Calculated properties

formula	theory	remark	result
a-SiO2-La2O3-TiO2 (20.4 mol% TiO2 and 19.8 mol% La2O3, balance SiO2)	r²SCAN+rVV10	a learned potential made the glass	constant-volume specific heat (harmonic approximation, 100 K) 0.210 J/(g K); constant-volume specific heat (harmonic approximation, 150 K) 0.309 J/(g K); constant-volume specific heat (harmonic approximation, 200 K) 0.386 J/(g K); constant-volume specific heat (harmonic approximation, 250 K) 0.447 J/(g K); constant-volume specific heat (harmonic approximation, 300 K) 0.496 J/(g K); constant-volume specific heat (harmonic approximation, 400 K) 0.565 J/(g K)
a-SiO0.71N0.86	r²SCAN+rVV10	a learned potential made the glass; this method failed its lab check; its conductivities tend to be low	kAF (T = 300 K) 1.20 W m⁻¹ K⁻¹; α(300 K) 0.606 mm²/s